DFT results

1. a bilayer of HfSSe (S-Hf-Se from the bottom) on GaSe sliding from AbbA BcA to AbbA CaB stacking, sites lettered from the bottom, anions in capitals, strained to a common lattice: r2SCAN+rVV10 (remark: not checked against measurements; the shear stress is rough) peak interlayer shear stress (out of AbbA BcA stacking) 332 MPa
2. parallel bilayer GaS sliding from the AbbA BccB to the AbbA CaaC configuration, under a vertical pressure of 4 GPa, sites lettered from the bottom, anions in capitals: r2SCAN+rVV10 (remark: not checked against measurements; the shear stress is rough) ideal interlayer shear strength 923 MPa
3. α-In2Se3-structured Ga2S3 bilayer, face to face through the fourfold sides, AcBbA BcCaB → AcBbA CaAbC sliding, sites lettered from the bottom, anions in capitals: optB86b-vdW (remark: not checked against measurements) ideal interlayer shear strength 307 MPa